Computed values

We ran PBEsol on Ag2NaTa3O9 (P-3m1) and found that its lowest zone-center optical phonon frequency (negative if imaginary) is -95.98 cm^-1, its average electronic part of the relative permittivity is 6.138, its directionally averaged long-wavelength refractive index is 2.478 and its birefringence (ne − no) is -0.009.